Computed values

DFT (r2SCAN) predicts that the Al_Mo-H_i pair in cubic molybdenum (Mo) in #229 (108-site supercell) (remark: not checked against measurements) has a maximum binding energy among the configurations examined (attraction positive) of 0.103 eV.
r2SCAN+rVV10 gives a single In adatom on suspended single-layer 1H-MoS<sub>2</sub> containing one S vacancy in its upper face, at 6% biaxial tension (remark: this method missed its lab check) an E<sub>ads</sub> at the most favorable site, referenced to the isolated atom, positive for binding of 3.05 eV, an energy at the top of the pass-through barrier, relative to the atom far from the sheet of 0.26 eV, an energy relative to bulk In at its deepest site of -0.40 eV, an energy of the penetration transition state referenced to bulk In of 2.91 eV, a ΔE at the most stable site, relative to an adatom on the defect-free sheet of -0.73 eV and an energy at the through-sheet saddle point with respect to an adatom on the defect-free sheet of 2.57 eV.
DFT (r2SCAN) predicts that the Ge_Cu-O_i pair in cubic copper (Cu) in #225 (108-site supercell, 4.02 Å apart, sharing 1 host neighbour, O beside 6 Cu) (remark: not checked against measurements) has a pair binding energy (positive when binding is favorable) of -0.002 eV.
PBEsol on rescaled r2SCAN geometries gives the Mn_Cu-N_i pair in tetragonal copper dialuminide (CuAl<sub>2</sub>) in #140 (θ phase structure, 96-site supercell) (remark: not checked against measurements; the functionals find different magnetic states; may not be converged with the k-mesh) a maximum binding energy among the configurations examined (attraction positive) of 0.055 eV.
rev-vdW-DF2 on r2SCAN+rVV10 geometries predicts that one Sr atom on free-standing monolayer 1H-MoTe2 with one Mo vacancy (remark: the same calculation in r2SCAN+rVV10 missed its lab check) has an E<sub>ads</sub> at the most favorable site, referenced to the isolated atom, positive for binding of 3.70 eV, an energy at the top of the pass-through barrier, relative to the atom far from the sheet of -1.42 eV, a ΔE at the most stable site, relative to an adatom on the defect-free sheet of -2.78 eV and an energy at the through-sheet saddle point with respect to an adatom on the defect-free sheet of -0.49 eV.
DFT (r2SCAN) predicts that Si on one Ru site paired with F displaced from the center of a second, vacant Ru site in hexagonal elemental ruthenium (Ru) in #194 (96-site supercell, 2.38 Å apart, on lattice sites 2.65 Å apart, sharing no host neighbours, F beside 2 Ru) (remark: this method missed its lab check on indium's pairs in Cu and Ag; may include binding to the vacancy beside F; the interaction reaches far, so further shells and periodic images may matter) has a pair binding energy (positive when binding is favorable) of 0.408 eV.
RPBE on rescaled r2SCAN geometries gives the Ti_Al-O_i pair in cubic ruthenium monoaluminide (RuAl) in #221 (CsCl type structure, 108-site supercell) (remark: not checked against measurements) a maximum binding energy among the configurations examined (attraction positive) of 0.270 eV.
PBEsol on rescaled r2SCAN geometries predicts that the O–O complex, with each O sitting off-centre in its own Ni vacancy, in orthorhombic nickel monosilicide (NiSi) in #62 (MnP type structure, 96-site supercell, 2.50 Å apart, on lattice sites 2.65 Å apart, sharing no host neighbours, each O beside 3 Si) (remark: not checked against measurements; may include binding to the vacancy beside O) has a pair binding energy (positive when binding is favorable) of 1.529 eV.